Calculated properties

[r2SCAN] Al4NPSbAs (I-4, #82) (remark: doubtful): mean electron mass = 0.29 m_e
[r2SCAN] InAl5As6 (C222, #21) (remark: doubtful): mean electron mass = 0.33 m_e
[PBEsol] Y2W2S9 (P-1, #2): mean electron mass = 0.60 m_e
[PBEsol] RbLiCdSe2 (I-4m2, #119): mean electron mass = 0.17 m_e